Computed values

Calculations on SrPbP (P4/nmm) with WC yield an electronic density of states near the Fermi level (within about 0.2 eV) of 0.263 states/eV per atom.
With PBEsol, we obtain for Zr2ZnN (Cmcm) an electronic density of states near the Fermi level (within about 0.2 eV) of 0.494 states/eV per atom, a G_VRH of 86.54 GPa, a Hill-averaged Young's modulus of 218.3 GPa, a Poisson's ratio (Voigt–Reuss–Hill average) of 0.262, a longitudinal wave speed cL in a polycrystal of 6.124 km/s and a polycrystalline shear wave velocity of 3.480 km/s.
With HSE12, we obtain for InGa2Zn (Pmmm) (remark: doubtful: the k-mesh, or the interpolation on it, may be too coarse) an electronic density of states near the Fermi level (within about 0.2 eV) of 0.313 states/eV per atom and a mean carrier speed at the Fermi energy of 11.16 10⁵ m/s.
With r²SCAN-L, we obtain for AgCuZnGeTe4 (I-4) (under biaxial strain of +1.5% in the (001) plane, other dimensions fixed) an electronic density of states near the Fermi level (within about 0.2 eV) of 0.102 states/eV per atom.
With HSE06, we obtain for Mo2IrNi (P4/mmm) an electronic density of states near the Fermi level (within about 0.2 eV) of 0.497 states/eV per atom and a mean carrier speed at the Fermi energy of 5.232 10⁵ m/s.
With r²SCAN, we obtain for PtPd6Cu (Fm-3m) an electronic density of states near the Fermi level (within about 0.2 eV) of 1.419 states/eV per atom.
With HSE06, we obtain for Zr3Te (Pm-3m) (same cell size and shape as Ti3Te) an electronic density of states near the Fermi level (within about 0.2 eV) of 0.863 states/eV per atom.
With WC, we obtain for Si5CGe4 (R3m) (-2% uniaxial strain along [0001]) an electronic density of states near the Fermi level (within about 0.2 eV) of 0.071 states/eV per atom.